Computed values

reaction HI* → H* + I* on Mo(110) precovered with 1.1 PhMe per nm², 1.75 nm² cell; RPBE//rev-vdW-DF2 (remark: the clean surface was searched harder than the layer; the clean surface's cell may differ in width; the clean surface's value is doubtful); energy of the transition state less that on the clean surface, both relative to the gas 0.11 eV
the reaction Ir(cod)(Cp)* + O* → Ir(cyclo[CCHCHCHCH])(cod)* + OH* on Ir(211) precovered with 7.7 O per nm², 1.82 nm² cell, cod: 1,5-cyclooctadiene; rev-vdW-DF2 (remark: this method missed its lab check on clean surfaces' barriers; the barrier may be too low, as DFT didn't follow the whole path; the clean surface was searched harder than the layer; it binds differently on the clean surface; the clean surface's cell may differ in width); energy of the transition state less that on the clean surface, both relative to the gas 2.45 eV